{"formula": "Sn16Cu47Fe", "sg": "Cm, monoclinic", "xc": "DFT (r2SCAN)", "remark": "the magnetic order is undecided", "net moment [μB/atom]": 0.00}
{"formula": "12R-CrNaCs2F6", "xc": "r2SCAN+rVV10", "remark": "the magnetic order is undecided", "net moment [μB/atom]": 0.30}
{"formula": "NiFeSi", "sg": "Pnma, orthorhombic", "xc": "r2SCAN+rVV10", "net moment [μB/atom]": 0.00}
{"formula": "MgZn2Te2S", "sg": "Imm2", "xc": "r2SCAN+rVV10", "net moment [μB/atom]": 0.00}
{"formula": "VSc7Au8S16", "sg": "C2/m, monoclinic", "xc": "r2SCANh", "net moment [μB/atom]": 0.00}
{"formula": "HfSc4N4", "sg": "Cm, monoclinic", "xc": "DFT (r2SCAN)", "net moment [μB/atom]": 0.00}
{"formula": "AuCd24Hg7Te32", "sg": "P-42m, tetragonal", "xc": "r2SCAN+rVV10", "net moment [μB/atom]": 0.00}
{"formula": "SnAlCuSe4", "sg": "I-4, tetragonal", "xc": "hybrid DFT (HSE06)", "net moment [μB/atom]": 0.00}